wet-etch step in which aqueous F⁻ together with NH4⁺ breaks the Si-O bond of Si(OSiH3)2(OH)-OSiH3 (cluster model for SiO2), 3 additional explicit water molecules, 1 M preassociated etchant, associative pathway by ωB97M-V/SMD//B3LYP-D4 (remark: this method missed its lab check) → Gibbs energy barrier at 25 °C (largest rise from the reactants or any minimum reached first) 70.2 kJ/mol, log10 of the Eyring rate per bond in s⁻¹ (25 °C, 1 mol/L of preassociated etchant) 0.5
diamond cubic Si in Fd-3m, cubic, carbon interstitial paired with a nitrogen interstitial (C_i–N_i), charge 0, spin 1/2, about Cs symmetry, nucleus: Si with 4 Si at 2.32 to 2.36 Å, 3.42 Å from the atom with the most spin, mean of 2 alike by DD-PBE0 on HSE06 geometries → net spin on the atom (in its Voronoi cell) 0.039 electrons
dicobalt hexacarbonyl tert-butylacetylene adsorbed on Ir(111), with a quarter layer of O in fcc hollows (2×2), coverage 0.98 per nm², reacted: split into Co2C10H10O4 (on Ir), CO (on Ir and O) and CO2 (with O from the surface, unbound), 3 Co-C bonds opened and 1 Co-C bond formed by rev-vdW-DF2 (remark: not checked against measurements; other products may be lower) → reactive adsorption energy from the gas (negative if exothermic) -4.56 eV
gaseous SeH(OtBu)⁺, doublet, cation of: (tert-butoxo)hydridoselenium by ωB97X-D3(BJ) (remark: the ion is at best metastable) → Se-H distance (center to ligand) 1.479 Å, Se-O distance 1.701 Å, H-Se-O angle 92 degrees
elementary step cyclo[C(CH2CH3)(O)CCHCHCHCH]* + O* -> cyclo[C(CH2CH3)(O)CCCHCHCH]* + OH* on the Mo(321) surface by optB88-vdW//rev-vdW-DF2 (remark: not checked against measurements) → reaction energy (each species adsorbed separately) 0.09 eV
amorphous 1:1:2 indium-gallium-zinc oxide, O atom (bonded to 1 In and 2 Zn; 3.94 Å from the defect) at interstitial H (charge +1; as a hydroxyl; nearest metals Ga at 2.4 Å, Ga at 2.6 Å, In at 2.8 Å, Zn at 3.1 Å and In at 3.3 Å) by r²SCAN (remark: such values missed their lab check; a learned potential made the glass) → quadrupole coupling C_Q of ¹⁷O 3.85 MHz, field-gradient asymmetry η 0.46
adsorbed layer of I atoms on Al/Rh-terminated RhAl(110), periodic surface cell of 1.01 square nanometres by rev-vdW-DF2 → work function (4.0 per nm²) 4.78 eV, mean Bader charge per adsorbate (4.0 per nm²) -0.33 e, work function (4.9 per nm²) 4.95 eV, mean Bader charge per adsorbate (4.9 per nm²) -0.37 e, work function (5.9 per nm²) 5.07 eV, mean Bader charge per adsorbate (5.9 per nm²) -0.39 e
amorphous HfO2 with 6.7 OH per nm², reaction C3H9OSi* + H2 → C3H10OSi + H* at a full inhibitor layer of (dimethylamino)trimethylsilane (bound by SiMe3(NMe2) + H* → SiC3H9* + C2H7N; 2.5 per nm²), 1.19 nm² cell, gas at 10 Pa by transition-state theory on optB88-vdW//r2SCAN+rVV10 (remark: r2SCAN+rVV10 missed its lab check on layers' densities and losses; one patch of a glass that a learned potential made) → Arrhenius activation energy of the reaction from the adsorbed state (250 °C) 1.73 eV, log10 of the rate constant of the reaction from the adsorbed state in s⁻¹ (250 °C) -6.4, log10 of the reverse rate constant in s⁻¹ (250 °C) 12.3, log10 of the reaction probability per collision (250 °C) -19.1
beta-Si3N4, phosphorus incorporated on the nitrogen sublattice (P_N), N site, CN = 3 (Si), d_avg = 1.74 Å, M = 1 μB (q = -1), 0 μB (q = -2), metastable at q = -1 by r²SCAN (remark: one charge is never the lowest (negative U); such values missed their lab check) → relaxation energy (charge -1, from the geometry of charge -2) 0.89 eV, Huang Rhys factor (charge -1, from the geometry of charge -2) 20, effective phonon energy (charge -1, along the -1/-2 configuration coordinate) 37 meV, relaxation energy (charge -2, from the geometry of charge -1) 1.02 eV, Huang Rhys factor (charge -2, from the geometry of charge -1) 21, effective phonon energy (charge -2, along the -1/-2 configuration coordinate) 41 meV
La6Ge3I5 in C2/m, r2SCAN structure, axes b < c < a by HSE06 + Boltzmann transport with a constant relaxation time (remark: the same calculation in r2SCAN missed its lab check on Hall coefficients for a constant mean free path; without dispersion, so weakly bound layers or chains may lie too far apart; so anisotropic that a polycrystal's value can lie far from the mean) → ordinary weak-field Hall coefficient at 295 K (negative if electron-like) (averaged over directions) -24.0 ×10⁻¹⁰ m³/C
borophosphosilicate glass with three B and two P to 14 Si (modelled as Si28B6P4O75), reaction B-O + HCl → B-Cl + H-O of one molecule with one B-O bond, at one 1.38 Å bond picked as typical, with the attacked B bonded to 3 O, and the leaving O to 1 B and 1 P at an angle of 142° to the bond by PBE0-D3(BJ) on r2SCAN+rVV10 geometries (remark: the same calculation in r2SCAN+rVV10 missed its lab check on reaction energies; the glass is a bond-switching model) → reaction energy (from the free gas and the empty glass, negative if favourable) 0.60 eV
gaseous MoMe3⁺, triplet, cation of: trimethylmolybdenum by ωB97M-V//ωB97X-D3(BJ) (remark: the singlet is spin-contaminated, so the true gap is probably about twice this) → electronic energy of the singlet relative to the triplet 0.24 eV
one Cr adatom on free-standing monolayer h-BN with a Stone-Wales defect by rev-vdW-DF2 on r2SCAN+rVV10 geometries (remark: not checked against measurements; the atom heals the defect; a trap on the path costs more to leave; from below, a trap on the path costs more to leave; the highest hop lies on one face, not in the crossing) → barrier to pass through the sheet from where it lands (from above) 0.48 eV, barrier to pass through the sheet from where it lands (from below) 0.60 eV
reaction Ir(CH3C(O)CHC(CH2)O)(acac)* → Ir(acac)* + CH3C(O)CHC(CH2)O* on Si-terminated IrSi(011) (axes b < a < c), acac: acetylacetonate by optB88-vdW//rev-vdW-DF2 (remark: this method puts whole depositions too far uphill) → reaction energy (each species adsorbed separately) -0.60 eV
reaction in water of the OH⁻ anion with the silicon nitride model compound Si(OH)3-NH2 to break the Si–N bond, 3 additional explicit water molecules, 1 M etchant, associative mechanism by r2SCAN-D4/SMD//B3LYP-D4 (remark: this method missed its lab check) → Gibbs energy of the third intermediate relative to the separated reactants (adduct, 25 °C) -13.4 kJ/mol, Gibbs energy of the fourth transition state relative to the separated reactants (Si-N breaks, 25 °C) -9.7 kJ/mol, Gibbs energy of the product complex relative to the separated reactants (25 °C) -57.8 kJ/mol
clean Si(001)-2×1, reaction SiH4(g) → SiH3* + H* (dissociative adsorption; SiH3 goes to the Ge atom and H to the Si atom) at neighbouring atoms of two dimers in one row (bare Si and bare Ge), 2.36 nm² cell by transition-state theory on rev-vdW-DF2//r2SCAN+rVV10 (remark: r2SCAN+rVV10 missed its lab check on barriers; a state with two lone dangling bonds may have a lower, spin-polarized form) → log10 of the rate constant of crossing the barrier in s⁻¹ (from the adsorbed state, 800 °C) 10.0
amorphous In-Ga-Zn oxide (In:Ga:Zn = 3:2:1), Ga atom (with a share of the trapped electrons; neighbours O at 1.87, 1.91 and 1.93 Å; nearest metal In at 2.68 Å; 1.56 Å from the defect) at an O vacancy holding one H (charge -1; as H on metal; the missing O was bonded to 3 In and 1 Ga; nearest metals Ga at 1.6 Å, In at 1.7 Å, In at 2.3 Å, In at 2.5 Å and Ga at 3.7 Å) by r²SCAN (remark: a learned potential made the glass; it may ionize in a larger cell; metals trap two of the electrons, and in HSE06 such forms are almost never as stable as charge +1) → gain of s electrons in the atom's sphere (relative to the same atom without the defect) 0.11
a free-standing (101) film of 6 cation layers cut from tetragonal (P42/nmc) HfO2, indexed on a 3.6 × 3.6 × 5.2 Å cell, 1×2 cell, bare, doped with 2 Al for Hf and 1 O vacancy per 89 Å² cell, dopants in the outermost cation layer by r2SCAN+rVV10 (remark: not checked against measurements; the k-mesh can miss a band edge) → ionisation energy (face near the dopants) 7.01 eV, ionisation energy (far face) 7.15 eV, electron affinity (face near the dopants) 2.47 eV, electron affinity (far face) 2.61 eV, theoretical band gap (counting any surface states) 4.53 eV
initially clean AlN(10-10) with 6.5 adsorbed HBr molecules per nm², removal of one surface atom as AlBr3(g), in-plane supercell area: 0.93 nm2 by rev-vdW-DF2//r2SCAN+rVV10 (remark: not checked against measurements; an upper bound) → removal energy (at the easiest site found, with any ligands taken from the surface) 4.17 eV
Hf(OtBu)4 adsorbed on bare Cu(111), coverage 0.67 per nm², intact by vdW-DF2 → shortest bond from adsorbate Hf to surface Cu 3.14 Å
an O vacancy with added 2 H near the interface of amorphous Al2O3 on bixbyite In2O3(001), 1.9 Å into the amorphous Al2O3 from interface 1 by TASK (remark: one site in one model; shallow levels aren't counted; the passivant doesn't stay bonded at the defect; includes a wider rearrangement of the stack) → stable charge with the Fermi level at the VBM of bixbyite In2O3 4 e, stable charge with the Fermi level at the CBM of bixbyite In2O3 2 e
amorphous 1:3:6 indium-gallium-zinc oxide, In atom (neighbours O at 2.15, 2.18, 2.18, 2.18, 2.27 and 2.42 Å; nearest metal Zn at 3.14 Å; 2.69 Å from the defect) at interstitial H (charge +1; as a hydroxyl; nearest metals Zn at 2.5 Å, Zn at 2.7 Å, In at 2.7 Å, Zn at 2.7 Å and Ga at 2.8 Å) by r2SCAN ΔSCF (remark: not checked against measurements; a learned potential made the glass; includes a lasting rearrangement of the glass; without the cell's charged background, about 0.2 eV higher per unit of positive charge) → core-level In 3d binding-energy shift (relative to its element's mean in the defect-free film) 0.70 eV
amorphous 3:1:2 indium-gallium-zinc oxide, O atom (bonded to 1 In, 2 Ga and 1 Zn at 1.90 to 2.11 Å), quenched structure 2, no defects by r²SCAN (remark: such values missed their lab check; a learned potential made the glass) → quadrupole coupling C_Q of ¹⁷O 3.21 MHz, field-gradient asymmetry η 0.57
breakup of surface-bound SiCl3CH3 into surface-bound SiCl2CH3 and Cl fragments on (021)-oriented, Si-terminated C49 TiSi2 (crystal axes chosen so that a < c < b) by r2SCAN+rVV10//rev-vdW-DF2 (remark: the same calculation in rev-vdW-DF2 missed its lab check) → activation barrier from the adsorbed reactant 0.82 eV, energy of the transition state relative to the gas-phase reactant 0.43 eV